Simulation summary

[r2SCAN] Mo7Tc in P4/mmm, no. 123: G-modulus = 124 GPa, Young's modulus = 325 GPa
[an optimally tuned hybrid (PBE-based)] Zr2TiO6 in P42/mnm: tuned short-range exact-exchange admixture = 23.6 %, spatial spread of the Wannier orbital on which the hybrid functional is tuned = 1.11 Å²
[PBEsol] La5Bi4Se in Immm, no. 71, (010) face: workfunction = 3.49 eV
[r2SCAN] Zr5CSb3 in P6_3/mcm, no. 193, (10-10) face: E_surf = 1.16 J/m2